{"formula": "6H-carborundum", "sg": "No. 186", "case": "-1.5% uniaxial strain along [0001]", "xc": "r²SCAN+D3(BJ)", "hole effective mass mh* harmonically averaged over directions [mₑ]": 0.494, "experiment": "unstrained SiC (6H, P63mc): hole mass = 1 m_e (single overall value)"}